{"formula": "ordered Hf₀.₇₅Zr₀.₂₅O₂", "sg": "I4̄2m, No. 121", "xc": "GGA-PBEsol", "remark": "doubtful", "mean bond length at the Hf site for 4-fold coordination [angstrom]": 2.078}
{"formula": "HfTi₂Si₃O₁₂", "sg": "P1, No. 1", "xc": "GGA-PBEsol", "mean bond length at the Hf site for 4-fold coordination [angstrom]": 1.933}
{"formula": "Hf₂TiSi₃C₆", "sg": "Cm, No. 8", "xc": "GGA-PBE", "mean bond length at the Hf site for 4-fold coordination [angstrom]": 2.136, "mean bond length at the Ti site for 4-fold coordination [angstrom]": 2.031}
{"formula": "GeHfN₂O", "sg": "Cm, No. 8", "xc": "GGA-PBE", "mean bond length at the Hf site for 4-fold coordination [angstrom]": 2.074}
{"formula": "ordered Hf₀.₅Zr₀.₅SiC₂", "sg": "Cm, No. 8", "xc": "GGA-PBEsol", "mean bond length at the Hf site for 4-fold coordination [angstrom]": 2.178, "mean bond length at the Zr site for 4-fold coordination [angstrom]": 2.187}
{"formula": "HfSi2N4", "sg": "Pm", "xc": "GGA-PBE", "mean bond length at the Hf site for 4-fold coordination [angstrom]": 2.023}
{"formula": "Hf₃GeSi₂N₈", "sg": "Pm, No. 6", "xc": "GGA-PBEsol", "mean bond length at the Hf site for 4-fold coordination [angstrom]": 2.016}
{"formula": "ordered Y₂Hf₀.₅Zr₀.₅SiO₇", "sg": "Cm, No. 8", "xc": "DFT-LDA", "mean bond length at the Hf site for 4-fold coordination [angstrom]": 1.943, "mean bond length at the Zr site for 4-fold coordination [angstrom]": 1.959}
{"formula": "HfPbSi₄N₈", "sg": "P1, No. 1", "xc": "GGA-PBE", "mean bond length at the Hf site for 4-fold coordination [angstrom]": 2.071}
{"formula": "HfZrO4", "sg": "I41/a", "xc": "GGA-PBEsol", "remark": "doubtful", "mean bond length at the Hf site for 4-fold coordination [angstrom]": 2.056}